At the r²SCAN level, D022 TaGa3 (lattice fixed to that of TaAl3) shows a longitudinal wave velocity of the polycrystalline aggregate of 4.983 km/s, a transverse sound velocity vt of the polycrystalline aggregate of 2.933 km/s and a θD from the mean sound velocity of 386.9 K.